Computed values

* Mn at the Σ11 (332)[1-10] symmetric tilt grain boundary in bcc Mo, one solute atom per 0.93 nm²: RPBE (remark: the same calculation in r2SCAN missed its lab check) min E_seg vs. substitutional solute in bulk Mo (E_seg < 0: segregation favored) -0.64 eV